r2SCAN ΔSCF run on sapphire (aluminum oxide), N–H defect pair (N_O–H_i), charge 0, atom: Al with 5 O at 1.85 to 2.02 Å and 1 N at 1.88 Å, 1.9 Å from the defect (remark: such values missed their lab check, which had only other elements) finished: Al 2p XPS chemical shift relative to the defect-free host = -0.40 eV, initial-state term of ΔEB(Al 2p) (defective minus perfect crystal) = -0.33 eV, ΔEB(Al 2p) due to final-state effects (vs. the pristine host) = -0.07 eV